Calculated properties

gaseous GeF2I2, name: difluorodiiodogermane | ωB97X-D3(BJ) | zero-point energy: 0.176 eV | lowest vibrational frequency in the harmonic approximation: 70 1/cm | largest harmonic wavenumber: 741 1/cm